According to ωB97X-D3(BJ), the TS of the gas-phase protonolysis VOCl3 + (CH3)3CNH2 → VO((CH3)3CNH)Cl2 + HCl (singlet pathway) has a bond-breaking V···Cl distance of 3.00 angstrom, a Mayer bond order of the breaking V–Cl bond of 0.32, a bond-breaking H···N distance of 1.34 angstrom, a Mayer bond order of the breaking H–N bond of 0.32, a d(V–N) of the forming bond of 1.91 angstrom and a Mayer bond order (MBO) of the V–N bond being formed of 0.88.